First-principles data

formula	space group	functional	energy spacing of the two uppermost valence bands [eV]
trigonal KBeAlH6	P312	DFT-r2SCAN	0.00